Simulation summary

r2SCAN gives the recoil ejection of SiF2 from the surface of silicon (100) (clean p(2×2) asymmetric-dimer starting surface, HF uptake 5.1 nm⁻²) (whole SiF2 group kicked along the outward surface normal, 2 Si–Si bonds to the surface, group's Si atom 1.37 Å below the topmost atom, 1.18 nm² cell, 0 K) (remark: this method missed its lab check on differences between elements' cohesive energies) an unrelaxed removal energy of neutral SiF2 (all atoms fixed) of 3.60 eV.